Calculated properties

With DFT-LDA, we obtain for the (100) surface of WCoNi2 (space group I4/mmm) (7.0 Å film) (remark: doubtful: it includes the strain energy of another functional's geometry) a surface energy of 3.41 J/m².
Calculations on MgAg5Bi2Se8 (space group P1) (close pair) with SG4 (remark: doubtful: it includes the strain energy of another functional's geometry) yield an interaction energy of the pair (negative for attraction) of -0.058 eV.
With r²SCAN, we obtain for a neutral missing tungsten atom (v_W) in WTiC2 (space group Pmm2, no. 25) (cell size N_atoms = 32) a mean outward shift of the defect site's first shell of neighbours of 0.168 Å and a largest shift of a host atom of 0.186 Å.
Calculations on a neutral Te vacancy (site 6 of 7) in W2Mo2STe7 (space group P3m1) (36-atom cell, from the pure elements) with GGA-PBEsol (remark: doubtful: it includes the strain energy of another functional's geometry) yield a defect formation energy of 2.00 eV.